DFT (PBE) predicts that TaMo2SnSe4S4 [P3m1] (remark: doubtful: it includes the strain energy of another functional's geometry) has a mixing energy relative to TaMo2SnS8 and TaMo2SnSe8 in the P-6m2 structure of 3.521 meV per atom.